AgCu2PSe4 [I-42m], temperature: 600, carriers: holes, doping: 19 by r²SCAN => longitudinal modulus M passed to AMSET 91 GPa
AgCd2InS4 [Cm, monoclinic] by strained cells' stresses (r2SCAN+rVV10) => longitudinal modulus M passed to AMSET 78 GPa
Ag3Ge2Si3P6 [I-43m, cubic], temperature: 900, bands: hse06, carriers: electrons, doping: 19 by strained cells' stresses (r2SCAN+rVV10) => longitudinal modulus M passed to AMSET 144 GPa
wurtzite GaAs [P63mc], temperature: 300, bands: hse06, carriers: electrons, doping: 18 by strained cells' stresses (r2SCAN) => longitudinal modulus M passed to AMSET 134 GPa
Au2SbAsTe2 [Cc, monoclinic], temperature: 600, bands: hse06, carriers: electrons, doping: 19 by strained cells' stresses (r2SCAN+rVV10) => longitudinal modulus M passed to AMSET 71 GPa
Cu2CdP8 [P21/c], temperature: 300, bands: hse06, carriers: holes, doping: 19 by strained cells' stresses (r2SCAN+rVV10) => longitudinal modulus M passed to AMSET 138 GPa
sapphire (Al2O3), temperature: 300, bands: hse06, carriers: electrons, doping: 19 by strained cells' stresses (r2SCAN) => longitudinal modulus M passed to AMSET 476 GPa
LaAsSe [Pnma, orthorhombic], temperature: 600, bands: hse06, carriers: holes, doping: 19 by strained cells' stresses (r2SCAN+rVV10) => longitudinal modulus M passed to AMSET 122 GPa
RhIrS3 [R-3, rhombohedral], temperature: 600, carriers: electrons, doping: 19 by strained cells' stresses (r2SCAN+rVV10) => longitudinal modulus M passed to AMSET 290 GPa
Si2Te3 [C2/m], temperature: 900, bands: hse06, carriers: electrons, doping: 19 by strained cells' stresses (r2SCAN) => longitudinal modulus M passed to AMSET 14 GPa
HgAsP [P41212], temperature: 600, bands: hse06, carriers: holes, doping: 19 by strained cells' stresses (r2SCAN+rVV10) => longitudinal modulus M passed to AMSET 92 GPa
MgZnSb4 [F222, orthorhombic], temperature: 600, bands: hse06, carriers: holes, doping: 19 by strained cells' stresses (r2SCAN+rVV10) => longitudinal modulus M passed to AMSET 61 GPa
NaCu3TiSe4 [Cm, monoclinic] by strained cells' stresses (r2SCAN) => longitudinal modulus M passed to AMSET 70 GPa
Ca2BiVO6 [Cmc21] by strained cells' stresses (r2SCAN) => longitudinal modulus M passed to AMSET 110 GPa
LiTlPbO4 [Imma] by strained cells' stresses (r2SCAN) => longitudinal modulus M passed to AMSET 132 GPa
Co3IrGe3Sb6Te3 [R-3, rhombohedral], temperature: 300, bands: hse06, carriers: electrons, doping: 19 by strained cells' stresses (r2SCAN) => longitudinal modulus M passed to AMSET 177 GPa
KGeSb [Pnma] by strained cells' stresses (r2SCAN+rVV10) => longitudinal modulus M passed to AMSET 20 GPa
AgCuBeSnTe4 [I-4, tetragonal], temperature: 600, bands: hse06, carriers: electrons, doping: 19 by strained cells' stresses (r2SCAN+rVV10) => longitudinal modulus M passed to AMSET 82 GPa
Te3S [P3121, trigonal], temperature: 300, bands: hse06, carriers: electrons, doping: 19 by strained cells' stresses (r2SCAN+rVV10) => longitudinal modulus M passed to AMSET 40 GPa
Se5S [P2/c], temperature: 600, bands: hse06, carriers: holes, doping: 19 by strained cells' stresses (r2SCAN) => longitudinal modulus M passed to AMSET 20 GPa
BaBeSiSe4 [Ama2, orthorhombic], temperature: 300, bands: hse06, carriers: holes, doping: 19 by strained cells' stresses (r2SCAN) => longitudinal modulus M passed to AMSET 61 GPa
Sr2CuBi [Fm-3m, cubic], temperature: 300, bands: hse06, carriers: electrons, doping: 19 by strained cells' stresses (r2SCAN+rVV10) => longitudinal modulus M passed to AMSET 65 GPa
TlCuZrSe3 [Cmcm, orthorhombic], temperature: 900, bands: hse06, carriers: holes, doping: 19 by strained cells' stresses (r2SCAN) => longitudinal modulus M passed to AMSET 71 GPa
Ag2MgSnTe4 [I-4, tetragonal], temperature: 300, bands: hse06, carriers: holes, doping: 19 by strained cells' stresses (r2SCAN) => longitudinal modulus M passed to AMSET 57 GPa
KBaYWO6 [F-43m, cubic], temperature: 900, carriers: electrons, doping: 19 by r²SCAN => longitudinal modulus M passed to AMSET 258 GPa
Na2AuP [Cmcm, orthorhombic], temperature: 600, bands: hse06, carriers: electrons, doping: 19 by strained cells' stresses (r2SCAN) => longitudinal modulus M passed to AMSET 58 GPa
Zn2AuInTe4 [I-4, tetragonal] by strained cells' stresses (r2SCAN) => longitudinal modulus M passed to AMSET 76 GPa
CuHg2AlTe4 [I-42m, tetragonal], temperature: 600, bands: hse06, carriers: holes, doping: 19 by strained cells' stresses (r2SCAN) => longitudinal modulus M passed to AMSET 72 GPa
ScSbTe3 [R3m], temperature: 600, bands: hse06, carriers: holes, doping: 19 by strained cells' stresses (r2SCAN+rVV10) => longitudinal modulus M passed to AMSET 62 GPa
Co3Sn3Ge3IrTe6 [R-3, rhombohedral], temperature: 300, bands: hse06, carriers: electrons, doping: 19 by strained cells' stresses (r2SCAN) => longitudinal modulus M passed to AMSET 164 GPa
Ag2CdGeTe4 [I-4, tetragonal], temperature: 300, bands: hse06, carriers: electrons, doping: 19 by strained cells' stresses (r2SCAN+rVV10) => longitudinal modulus M passed to AMSET 64 GPa
Cu4TiSe4 [P-43m], temperature: 300, bands: hse06, carriers: electrons, doping: 19 by strained cells' stresses (r2SCAN) => longitudinal modulus M passed to AMSET 114 GPa